Computed values

Task: estimate the DFT (LDA) result for ScAlN2 [#166].
Answer: lattice constant a 3.011 Å, lattice constant c 14.59 Å, density 4.348 g/cm³ and mean distance to the nearest neighbour 2.096 Å

Q: What does LAK give for PtPdNi2Si4 [Pm] (-1% biaxial strain in the (010) plane)?
A: The density of states within about 0.2 eV of the Fermi level is 0.284 states/eV per atom.